First-principles data

[EAM (force field)] monoclinic MgPd2Ag6 (C2/m, monoclinic), (001) surface, 12.0 Å slab: surface energy per unit area = 1.3 J m-2
[HSE06 hybrid DFT] monoclinic Rb2Li2Zn2Te3S (C2, monoclinic) (remark: doubtful): directional harmonic mean hole mass ⟨1/mh*⟩⁻¹ = 0.762 m₀